Computed values

r2SCAN gives KHf3P4 (space group R-3m) a formation energy of -1.19 eV per atom.